With r2SCAN, we obtain for YbCo2Ga2 (I4/mmm) (-3% biaxial strain in the (001) plane) a strain energy of 10.35 meV/atom.

Calculations on MgGeO3 (P21/m, No. 11) (ε_[010] = +3%, uniaxial) with MACE-MPA-0+D3(BJ) (machine-learned potential) yield a strain energy of 8.371 meV/atom and a σ (uniaxial, tension positive) of 7.192 GPa.

With CHGNet 0.3.0 (machine-learned potential), we obtain for Mo3S4 (R-3) (-0.75% uniaxial strain along [1-100]) a strain energy of 0.102 meV/atom and a σ (uniaxial, tension positive) of -0.229 GPa.

With PET-OMAD-S (machine-learned potential), we obtain for MgLa2BaS5 (I4/mcm, No. 140) (ε_[110] = -1%, uniaxial) a strain energy of 0.470 meV/atom and a σ (uniaxial, tension positive) of -0.618 GPa.

With rigid-ion Morse (force field), we obtain for Ti8Sr5Ba3O24 (P4/mmm, No. 123) (ε_biax = +1.5% in the (110) plane) a strain energy of 5.854 meV/atom and a ⟨σ∥⟩ (tension positive) of 4.947 GPa.

Calculations on γ-Si3N4 (ε_[110] = -1.6%, uniaxial) with PET-OMAD-S (machine-learned potential) yield a strain energy of 4.156 meV/atom and a σ (uniaxial, tension positive) of -10.12 GPa.

Calculations on Ga4Cu2VZr (P4mm, No. 99) (ε_[100] = +1.5%, uniaxial) with PET-OMat-S (machine-learned potential) yield a strain energy of 1.053 meV/atom and a σ (uniaxial, tension positive) of 1.454 GPa.

Calculations on TaNb3P8 (P1) (+3.6% biaxial strain in the (001) plane, other dimensions held) with PET-OMAD-S+D3(BJ) (machine-learned potential) yield a strain energy of 42.36 meV/atom and a ⟨σ∥⟩ (tension positive) of 11.63 GPa.